DFT results

At the PBEsol ΔSCF on r2SCAN+rVV10 geometries level, a surface Si atom (bonded to 3 O, and to O of the adsorbate; 1.7 Å below the adsorbate-free surface's top heavy atom) beside intact adsorbed OH on a-SiO2 (4.1 OH/nm²) (at a coverage of 0.69/nm²) (remark: its lab check passed, but had no case like this; one small patch, and a learned potential made the glass; the surface is metastable, as it has a lower form; a bond of the surface opens) shows a Si 2p3/2 core ionization energy (relative to the vacuum level of the surface with no adsorbate, calibrated using one experimental peak) of 108.02 eV and a silicon 2p3/2 core-electron binding energy shift (ΔCEBE) from the same level in the substrate of -0.57 eV. At the PBEsol ΔSCF on r2SCAN+rVV10 geometries level, a surface Si atom (bonded to 3 Si, and to V of the adsorbate; 0.1 Å below the adsorbate-free surface's top heavy atom) beside the adsorbed product of the step Si-H* + VOCl3 → Si-VOCl2* + HCl on Si(100)-(2×1), with one H on each dimer atom (coverage 0.85 per nm²) (remark: its lab check passed, but had no case like this; the product may have lower forms) shows a Si 2p3/2 core ionization energy (relative to the vacuum level of the surface with no adsorbate, calibrated using one experimental peak) of 104.00 eV and a silicon 2p3/2 core-electron binding energy shift (ΔCEBE) from the same level in the substrate of 0.01 eV. At the BEEF-vdW on rev-vdW-DF2 geometries level, an ordered monolayer of the carboxylic acid C9H18O2 (R-COOH → RCOO* + ½ H2, R = octyl) on clean Ir(111) (3.93 × 10¹⁴ molecules/cm², 1 per cell) (remark: not checked against measurements) shows a work function of the bare surface of 5.71 eV. At the DD-r2SCAN level, substitutional Cl on the O site paired with substitutional Zr on the Al site (ClO–ZrAl) in corundum (alumina) (ground-state structure at each charge state q) (remark: the pair may not be bound; not checked against measurements) shows an E(2+/1+) - E_VBM of 6.52 eV, a pressure coefficient of the (+2/+1) transition level relative to the valence band maximum of 8 meV/GPa and a d(EC − ET)/dp, +2/+1 level of 42 meV/GPa.